{"formula": "LiCdPO4", "sg": "Pna21", "xc": "DFT (r2SCAN)", "formation energy from the elements [eV atom⁻¹]": -2.3}
{"formula": "Mn2AlSi", "sg": "I4/mmm", "xc": "DFT (r2SCAN)", "formation energy from the elements [eV atom⁻¹]": -0.3}
{"formula": "La2Ir3CuAs4", "sg": "P-4m2", "xc": "DFT (r2SCAN)", "formation energy from the elements [eV atom⁻¹]": -0.9}
{"formula": "Ga2ZrF6 (gallium zirconium fluoride)", "sg": "C2/m", "xc": "r2SCAN+rVV10", "formation energy from the elements [eV atom⁻¹]": -3.0}
{"formula": "intermetallic MgNi3", "sg": "R-3m", "xc": "DFT (r2SCAN)", "formation energy from the elements [eV atom⁻¹]": -0.1}
{"formula": "ScZr2TiCo2", "sg": "Ibam", "xc": "DFT (r2SCAN)", "formation energy from the elements [eV atom⁻¹]": -0.1}
{"formula": "V3MoRh4", "sg": "Pmma", "xc": "DFT (r2SCAN)", "formation energy from the elements [eV atom⁻¹]": -0.3}
{"formula": "CuCoAs2O7", "sg": "P1", "xc": "r2SCAN+U", "formation energy from the elements [eV atom⁻¹]": -1.3}
{"formula": "GaCrRhO6", "sg": "P42nm", "xc": "DFT (r2SCAN)", "formation energy from the elements [eV atom⁻¹]": -1.6}
{"formula": "intermetallic Sc3Pd2AuIn3", "sg": "P-62m", "xc": "DFT (r2SCAN)", "formation energy from the elements [eV atom⁻¹]": -0.8}
{"formula": "ZrCoCu", "sg": "Cmcm", "xc": "DFT (r2SCAN)", "formation energy from the elements [eV atom⁻¹]": -0.2}
{"formula": "Rb2AgICl4", "sg": "C2/c", "xc": "r2SCAN+rVV10", "formation energy from the elements [eV atom⁻¹]": -1.3}